Simulation summary

monoclinic Na2Li2SnO4 [C2/m] (+3% [100] uniaxial strain, lateral dimensions fixed) was studied in DFT (PBEsol), where its calculated band gap equals 2.10 eV.

monoclinic Ga3GeCN3 [Pm] (1.5 GPa) was studied in HSE06 hybrid DFT, where its calculated band gap equals 3.30 eV.

Within HSE06 hybrid DFT, tetragonal Rh4Ga3Ge [P4/mmm] is found to have a calculated band gap of 0.00 eV.

Within B3LYP, trigonal MnPd2O6 [P-31m] is found to have a calculated band gap of 2.83 eV.

Within HISS, TiCu2Al [Fm-3m] (-0.8% biaxial strain in the (001) plane) is found to have a calculated band gap of 0.00 eV.

Within DD-RSH-CAM, tetragonal Al3P2As [I-4m2] ((001) biaxial strain, ε = +3%) is found to have a calculated band gap of 1.97 eV.

rhombohedral ordered Ga0.5In0.5S0.5Se0.5 [R3m] was studied in HISS, where its calculated band gap equals 0.00 eV.

B2PN [P-4m2] was studied in B3PW91, where its calculated band gap equals 1.94 eV.

CaZrH6 [Fm-3m] was studied in TASK, where its calculated band gap equals 3.70 eV.

hexagonal CsLuS2 [P63/mmc] was studied in B3PW91, where its calculated band gap equals 3.48 eV.

Within LDA (VWN), Mo6PtRh [Pm-3] is found to have a calculated band gap of 0.00 eV.

tetragonal TiPd3Zn2 [P4/mmm] was studied in vdW-DF-C09, where its calculated band gap equals 0.00 eV.

RbLiTeI6 [P312] was studied in HISS, where its calculated band gap equals 2.94 eV.

Within mTASK, Cu2ZnSnSe2S2 [Pmn21] is found to have a calculated band gap of 0.57 eV.

Within vdW-DF2, orthorhombic LaYC4 [Cmmm] is found to have a calculated band gap of 0.00 eV.

Within MS0, rhombohedral MgZn2S3 [R3m] is found to have a calculated band gap of 3.02 eV.

Within r2SCAN meta-GGA, tetragonal InGa2PSb2 [I-4m2] (constrained to the InGa2PAs2 lattice) is found to have a calculated band gap of 0.34 eV.

Within r2SCAN meta-GGA, trigonal La3In2Ga [P-3m1] (+1.5% [11-20] uniaxial strain, lateral dimensions fixed) is found to have a calculated band gap of 0.00 eV.

orthorhombic GeS [Pnma] (uniaxial strain ∥ [001]: -1.6%) was studied in HSE06 hybrid DFT, where its calculated band gap equals 1.74 eV. When unstrained GeS (Pnma) is measured, the band gap is 1.6 eV.

trigonal GaAl5PAs5 [P3m1] ((0001) biaxial strain, ε = +2.4%) was studied in HSE06 hybrid DFT, where its calculated band gap equals 1.79 eV.

ReSn2S2Se4 [P3m1] was studied in r2SCAN+rVV10, where its calculated band gap equals 0.00 eV.

rhombohedral Ga3B4P7 [R3m] was studied in r2SCAN meta-GGA, where its calculated band gap equals 0.49 eV.

trigonal SrLaAu2P2 [P-3m1] (uniaxial strain ∥ [11-20]: -3.6%) was studied in DFT (PBEsol), where its calculated band gap equals 0.00 eV.

wurtzite BeO was studied in vdW-DF3-opt2, where its calculated band gap equals 7.59 eV. When BeO (P63mc) is measured, the band gap is 10.6 eV.